DFT results

Formula; Symmetry; Functional; Shear modulus [GPa]; Young's modulus E [GPa]; expt.
Na3Ga3Te2O12; Ia-3d; r2SCAN meta-GGA; 64; 161; -
lapieite (CuNiSbS₃); -; r2SCAN meta-GGA; 27; 69; -
Cu2ZnGeSe2S2; C2; r2SCAN meta-GGA; 33; 87; -
Ba5O(AsO4)3; P63/m; r2SCAN meta-GGA; 27; 71; -
Ca3 O4 Zn1; R3̄c, #167; r2SCAN meta-GGA; 55; 141; -
Sc3 Se2 Si1; P3̄m1, #164; r²SCAN+rVV10; 54; 132; -
Al1 H2 K1; Cmcm, #63; r2SCAN meta-GGA; 12; 30; -
Ga2 La1 Mg3; C2/m, #12; r2SCAN meta-GGA; 35; 86; -
SrCaMn(PO4)2; P-1; r²SCAN+U; 37; 96; -
B5 Fe12 Si1; I422, #97; r2SCAN meta-GGA; 126; 319; -
Hf3 N4 Y1; P6₃/mmc, #194; r2SCAN meta-GGA; 161; 396; -
As1 Bi1 Ge1 Zn1; I2₁2₁2₁, #24; r²SCAN+rVV10; 29; 73; -
Pd2Ga; Pnma; r2SCAN meta-GGA; 48; 132; -
In1 S3 Si1; P3̄1m, #162; r2SCAN meta-GGA; 15; 37; -
Cd1 Mg2 O6 W1; R3, #146; r2SCAN meta-GGA; 60; 158; -
Ag2 Be1 Ge1 S4; I4̄, #82; r²SCAN+rVV10; 20; 55; -
Y5BeS4; I4/m; r2SCAN meta-GGA; 56; 139; -
Hf1 N2 Ti2; Immm, #71; r2SCAN meta-GGA; 142; 348; -
Al2 Ge1 Se1; I4̄2d, #122; r²SCAN+rVV10; 35; 90; -
F6 Mg1 Si1; R3̄, #148; r2SCAN meta-GGA; 45; 92; -
As1 Te1 Ti1; Immm, #71; r2SCAN meta-GGA; 70; 165; -
stannite-type Cu₂FeSnSe₄; -; r2SCAN meta-GGA; 24; 65; -
Ge2Se3; R-3m; r²SCAN+D4; 12; 33; Ge2Se3 (amorphous): shear modulus 8.86 GPa (glass, listed for glass transition range)
hexagonal Y₂O₂S; P3̄m1, #164; r²SCAN+rVV10; 72; 183; -
Ca3Ga2Ge3O12; Ia-3d; r2SCAN meta-GGA; 81; 206; shear modulus 71 GPa (garnet, single crystal, average from measured elastic constants, Brillouin scattering), Young's modulus 186 GPa (garnet, single crystal, average from measured elastic constants, Brillouin scattering)
Fe38 O39; P1̄, #2; r²SCAN+U; 62; 167; -
C1 Cl1 N3 Nd2; Cmmm, #65; r²SCAN+rVV10; 25; 70; -
N2 Ti2 V1 Zn1; P6₃/mmc, #194; DFT (PBEsol); 110; 275; -
NaLa3Te4; I4/mmm; r²SCAN+rVV10; 26; 66; -
O6 Sc2 W1; P4₂/mnm, #136; r2SCAN meta-GGA; 94; 244; -
O1 Pb3 Zr5; P6₃/mcm, #193; r2SCAN meta-GGA; 49; 129; -
GaAlAsP; R3m; r2SCAN meta-GGA; 50; 124; -